Computed values

transition-state theory on rev-vdW-DF2//r²SCAN+rVV10 run on H-covered Ge(001)-2×1, reaction SnCl2(g) + H* → SnHCl2* (insertion in a surface bond) at a surface Sn atom next to Ge, 2.56 nm² cell (remark: not checked against measurements) finished: log10 of the rate of crossing the barrier in s⁻¹ (from the gas at 1 Torr, per free site, 300 °C) = -3.4, log10 of the rate of crossing the barrier in s⁻¹ (from the gas at 1 Torr, per free site, 400 °C) = -2.7, log10 of the rate of crossing the barrier in s⁻¹ (from the gas at 1 Torr, per free site, 500 °C) = -2.1, log10 of the rate constant of crossing the barrier in s⁻¹ (from the adsorbed state, 300 °C) = 2.6, log10 of the rate constant of crossing the barrier in s⁻¹ (from the adsorbed state, 400 °C) = 4.1, log10 of the rate constant of crossing the barrier in s⁻¹ (from the adsorbed state, 500 °C) = 5.2